Ta2V2CN in Cm, spin-orbit: if heavy | Eliashberg theory (on r2SCAN's linear response, with PBEsol's spin-orbit correction) | clean-limit coherence length (r2SCAN, with any SOC correction): 552 nm | λ × mean-squared phonon energy from r2SCAN (SOC correction included, if any): 565 meV²
Sn2Te3 in P-3m1 | Eliashberg theory (on r2SCAN's linear response, with PBEsol's spin-orbit correction) | clean-limit coherence length (r2SCAN, with any SOC correction): 187 nm | λ × mean-squared phonon energy from r2SCAN (SOC correction included, if any): 56 meV² | α²F-weighted log-average phonon energy from r2SCAN, including any correction for SOC: 6.9 meV